Crystal; System; Method; Remark; σ_max (total electron-impact ionization) [Å²]; Incident electron energy at maximum ionization cross section [eV]
gaseous Ru(MeCp)(NH2); name: amido(methylcyclopentadienyl)ruthenium; binary-encounter-Bethe (BEB) theory on Hartree-Fock orbitals with an ωB97M-V threshold; "not checked against measurements; Hartree-Fock's electronic state may differ from DFT's"; 22.1; 75